ordered InP0.5Sb0.5 (No. 166) was studied in PET-OMat-S (machine-learned potential), where its bulk modulus B_0 equals 50 GPa.

Within rigid-ion Morse (force field), ZrGeSi2O8 (No. 5) is found to have a bulk modulus B_0 of 3 GPa.